Calculated properties

* Y₁₀B₂Br₁₅ (P1̄): r2SCAN+rVV10 ρλ figure of merit along the worst transport axis 193 ×10⁻¹⁶ Ω m²